Simulation summary

| formula | space group | method | result |
|---|---|---|---|
| CdCl<sub>6</sub>KRu | P312, no. 149 | r²SCAN+rVV10 | in-plane (ab) electron effective mass 6.4 m_e; effective electron mass in the c direction 43 m_e |
| SrTe<sub>2</sub> | I4/mcm, no. 140 | r²SCAN+rVV10 | in-plane (ab) electron effective mass 0.31 m_e; effective electron mass in the c direction 2.4 m_e |
| Cr<sub>3</sub>NiO<sub>16</sub>P<sub>4</sub> | Pm, no. 6 | r²SCAN+U | electron mass parallel to the b-axis 2.8 m_e; m<sub>e</sub>* along [101] 14 m_e |
| Fe<sub>2</sub>O<sub>12</sub>P<sub>3</sub>Sn | R-3c, no. 167 | r²SCAN+U | in-plane (ab) electron effective mass 3.2 m_e; effective electron mass in the c direction 2.0 m_e |
| BaGeNa<sub>2</sub>Te<sub>4</sub> | I-42m, no. 121 | r²SCAN+rVV10 | in-plane (ab) electron effective mass 0.35 m_e; effective electron mass in the c direction 0.28 m_e |
| H<sub>5</sub>K<sub>2</sub>RbZn | I4/mcm, no. 140 | r²SCAN | in-plane (ab) electron effective mass 0.84 m_e; effective electron mass in the c direction 0.54 m_e |
| TmAc3P2N6 | P-3m1 | r²SCAN | in-plane (ab) electron effective mass 0.68 m_e; effective electron mass in the c direction 0.73 m_e |
| CsCaHF2 | P4/mmm | r²SCAN | in-plane (ab) electron effective mass 0.72 m_e; effective electron mass in the c direction 1.1 m_e |
| Ce<sub>2</sub>K<sub>2</sub>NpS<sub>6</sub> | C2/m, no. 12 | r²SCAN+rVV10 | electron mass parallel to the b-axis 10 m_e; effective electron mass at 3° to the a direction 30 m_e |
| CsLi(NH2)2 | P6222 | r²SCAN | in-plane (ab) electron effective mass 0.47 m_e; effective electron mass in the c direction 0.52 m_e |
| C<sub>2</sub>F<sub>4</sub>I<sub>2</sub> | P2<sub>1</sub>/c, no. 14 | r²SCAN+rVV10 | electron effective mass at 15° from the normal to the bc plane 0.67 m_e; electron mass parallel to the b-axis 1.1 m_e; electron effective mass m<sub>e</sub>* at 15° from c 15 m_e |
| AsCr<sub>2</sub>HK<sub>2</sub>O<sub>10</sub> | P3<sub>2</sub>, no. 145 | r²SCAN | in-plane (ab) electron effective mass 11 m_e; effective electron mass in the c direction 9.3 m_e |
| P<sub>5</sub>Rb<sub>3</sub>S<sub>18</sub>Zr<sub>2</sub> | Cc, no. 9 | r²SCAN+rVV10 | electron mass parallel to the b-axis 1.7 m_e; electron effective mass along a 1.8 m_e |
| C4H12F6N2Si | C2/c | r²SCAN+rVV10 | electron effective mass at 13° from c* 0.79 m_e; electron mass parallel to the b-axis 1.0 m_e; effective electron mass at 13° to the a direction 2.2 m_e |
| GaRhSe<sub>3</sub> | Pnma, no. 62 | r²SCAN+rVV10 | electron mass parallel to the b-axis 0.76 m_e; electron effective mass along a 0.83 m_e; effective electron mass in the c direction 1.7 m_e |
| Cl<sub>6</sub>CoRbSb | P312, no. 149 | r²SCAN+U+rVV10 | in-plane (ab) electron effective mass 19 m_e |